Simulation summary

Within rev-vdW-DF2, the band of the Ru-C stretch of C bonded to O and Ru (one mode per cell) at the reacting site after the step O-Ru(C5H5)(CO)2* + H2O → O-Ru(OH)(CO)2* + CpH (earlier: RuCpEt(CO)2 binds at O-H and loses Et as C2H6) on α-cristobalite SiO2(101) with 4.9 single silanols per nm² (1.6 nm² cell) (remark: the product may have lower forms) is found to have an average interatomic distance in the bonds that stretch of 1.800 Å.